With rev-vdW-DF2//r2SCAN+rVV10, we obtain for the reaction H(g) → H(surface) on initially bare Cu(110), after adsorbing 1.4 H per nm² (0.72 nm² cell) (remark: r2SCAN+rVV10 missed its lab check) a mean reaction energy between zero coverage and this coverage of -2.56 eV. With RPBE//r2SCAN+rVV10, we obtain for the reaction F(g) → F(surface) on F/NiAl(110) with 1.1 F atoms nm⁻² adsorbed on the originally clean surface (lateral cell area of 0.92 nm²) (remark: r2SCAN+rVV10 missed its lab check) a mean reaction energy between zero coverage and this coverage of -4.39 eV. Calculations on the reaction H2O(g) → O(surface) + H2(g) on O-covered Ru(101̄0) at a coverage of 2.2 O atoms/nm², starting from the clean surface (lateral cell area of 0.92 nm²) with rev-vdW-DF2//r2SCAN+rVV10 (remark: r2SCAN+rVV10 missed its lab check; r2SCAN+rVV10's magnetism here may be an artefact) yield a mean reaction energy between zero coverage and this coverage of -0.47 eV. With rev-vdW-DF2//r2SCAN+rVV10, we obtain for the reaction H(surface) + HI(g) → I(surface) + H2(g) on Si(111), with one H on each top Si atom, after replacing 5.2 H per nm² by I (1.15 nm² cell) (remark: r2SCAN+rVV10 missed its lab check on metals) a mean reaction energy between zero coverage and this coverage of -0.84 eV and a ΔE_r averaged over the coverage interval starting at 2.6 nm⁻² and ending at this coverage of -0.68 eV. With r2SCAN+rVV10, we obtain for the reaction 1/2 I2(g) → I(surface) on I-covered Ir(111) at a coverage of 11.8 I atoms/nm², starting from the clean surface (lateral cell area of 0.76 nm²) (remark: this method missed its lab check; a rebuilt layer, which a real surface needn't reach) a mean reaction energy between zero coverage and this coverage of -1.08 eV and a ΔE_r averaged over the coverage interval starting at 7.9 nm⁻² and ending at this coverage of -0.23 eV. Calculations on the reaction Cl(g) → Cl(surface) on Cl-covered Al(111) at a coverage of 1.2 Cl atoms/nm², starting from the clean surface (lateral cell area of 0.83 nm²) with RPBE//r2SCAN+rVV10 (remark: r2SCAN+rVV10 missed its lab check) yield a mean reaction energy between zero coverage and this coverage of -3.17 eV. With rev-vdW-DF2//r2SCAN+rVV10, we obtain for the reaction NH2(surface) + 1/2 F2(g) → F(surface) + 1/2 N2(g) + H2(g) on rearranged NH₂/NH-terminated amorphous Si₃N₄ after replacement of 2.6 NH₂/nm² with F (lateral cell area of 1.16 nm²) (remark: not checked against measurements; its edge-sharing tetrahedra may be unusually reactive; one patch of a glass that a learned potential made) a mean reaction energy between zero coverage and this coverage of -2.78 eV. Calculations on the reaction O(surface) + 2 HBr(g) → 2 Br(surface) + H2O(g) on originally unterminated anatase TiO₂(101) in which 5.2 oxygen atoms per nm² have each been exchanged for 2 bromine (lateral cell area of 1.16 nm²) with rev-vdW-DF2//r2SCAN+rVV10 (remark: not checked against measurements; a rebuilt layer, which a real surface needn't reach) yield a mean reaction energy between zero coverage and this coverage of -0.51 eV and a ΔE_r averaged over the coverage interval starting at 3.4 nm⁻² and ending at this coverage of -0.01 eV.